DFT results

gas-phase dissociative ionization e⁻ + SiF3(Me-amd) → SiF3⁺ + Me-amd + 2 e⁻, Me-amd: N,N'-dimethylacetamidinato / r2SCAN-D4//ωB97X-D3(BJ) (remark: not checked against measurements) / thermochemical onset at 0 K: 13.65 eV
gas-phase ion-pair dissociation e⁻ + CoHCl → CoH⁺ + Cl⁻ + e⁻ / PBE0-D3(BJ)//ωB97X-D3(BJ) (remark: not checked against measurements) / thermochemical onset at 0 K: 8.47 eV
gas-phase ion-pair formation e⁻ + BH2(OMe) → BH2⁺ + OCH3⁻ + e⁻ / B2GP-PLYP-D3(BJ)//ωB97X-D3(BJ) (remark: not checked against measurements) / thermochemical onset at 0 K: 12.66 eV
gas-phase EI fragmentation pathway SiHClI + e⁻ → SiClI + H⁺ + 2e⁻ / PBE0-D3(BJ)//ωB97X-D3(BJ) (remark: not checked against measurements) / thermochemical onset at 0 K: 15.75 eV
gas-phase dissociative ionization e⁻ + MoCpMe → MoMe + Cp⁺ + 2 e⁻ / ωB97M-V//ωB97X-D3(BJ) (remark: not checked against measurements) / thermochemical onset at 0 K: 11.65 eV
gas-phase dissociative electron attachment e⁻ + GeHMe → GeH + CH3⁻ / r2SCAN-D4//ωB97X-D3(BJ) (remark: not checked against measurements) / thermochemical onset at 0 K: 2.64 eV
gas-phase ion-pair formation e⁻ + GeMe3I → GeMe3⁺ + I⁻ + e⁻ / ωB97M-V//ωB97X-D3(BJ) (remark: not checked against measurements) / thermochemical onset at 0 K: 6.43 eV
the gas-phase dissociative ionization e⁻ + SiCl2(NH3) → SiCl2 + NH3⁺ + 2 e⁻ / r2SCAN-D4//ωB97X-D3(BJ) (remark: not checked against measurements) / thermochemical onset at 0 K: 10.84 eV
gas-phase dissociative ionization e⁻ + SiH3(SiMe3) → SiH3 + SiMe3⁺ + 2 e⁻ / ωB97M-V//ωB97X-D3(BJ) (remark: not checked against measurements) / thermochemical onset at 0 K: 9.46 eV
the gas-phase dissociative electron attachment e⁻ + NH2I → NH2⁻ + I / ωB97M-V//ωB97X-D3(BJ) (remark: not checked against measurements) / thermochemical onset at 0 K: 1.09 eV
gas-phase dissociative electron attachment e⁻ + Zr(OtBu) → Zr + OtBu⁻ / r2SCAN-D4//ωB97X-D3(BJ) (remark: not checked against measurements; an atom's spin-orbit lowering may be too small) / thermochemical onset at 0 K: 3.14 eV
gas-phase ion-pair dissociation e⁻ + ZrCl3 → ZrCl2⁺ + Cl⁻ + e⁻ / PBE0-D3(BJ)//ωB97X-D3(BJ) (remark: not checked against measurements) / thermochemical onset at 0 K: 8.92 eV
gas-phase dissociative ionization e⁻ + GeEt2Cl2 → GeEtCl2⁺ + C2H5 + 2 e⁻ / ωB97M-V//ωB97X-D3(BJ) (remark: not checked against measurements) / thermochemical onset at 0 K: 10.73 eV
SiCl2⁻ formation through loss of neutral NiPr2 in DEA to gaseous SiCl2(NiPr2) / ωB97M-V//ωB97X-D3(BJ) (remark: not checked against measurements) / thermochemical onset at 0 K: 0.96 eV
the gas-phase dissociative ionization e⁻ + MgCl(OtBu) → MgCl⁺ + OtBu + 2 e⁻ / B2GP-PLYP-D3(BJ)//ωB97X-D3(BJ) (remark: not checked against measurements) / thermochemical onset at 0 K: 11.91 eV
the gas-phase dissociative electron attachment e⁻ + ScEtCl2 → ScEtCl + Cl⁻ / ωB97M-V//ωB97X-D3(BJ) (remark: not checked against measurements) / thermochemical onset at 0 K: 1.80 eV